When Feᵢ in 3C-SiC in F4̄3m (defects of charge +2 at 1 × 10²⁰ cm⁻³, no scattering by free electrons or holes) is calculated with HSE06 (partly with r2SCAN force constants) + T-matrix and Boltzmann transport (remark: the same calculation in r2SCAN missed its lab check on dopants that give free carriers; the defect's scattering is probably a little low; may not be converged in the phonon mesh), the κ_L reduction at room temperature is 51 % and the increase in inverse thermal conductivity at room temperature is 1.9 m K/kW.